compound, symmetry, theory, net magnetic moment [μB/atom]
InGa3As4, P-43m, r2SCAN, 0.00